At the DFT-r2SCAN level, the lanthanum scandium zirconium oxide La2ScZrO [P4/mmm, no. 123] shows an atomic volume of 23.9 Å³ per atom. At the r2SCAN+rVV10 level, CaReO4I [C2/m, no. 12] shows an atomic volume of 24.4 Å³ per atom.